Computed values

Bi₂In₃Ba₂, thin (100)-oriented layer, about 12 Å thick (on the ordered crystal's own axes), with Pb for the outermost Bi / r²SCAN / work function: 2.93 eV